DFT results

WC predicts that a (10-10)-oriented surface of W₂Co₃Ni₃ (space group R32) (film thickness 7.7 Å) has a magnetization M of 0.21 Bohr magnetons per atom.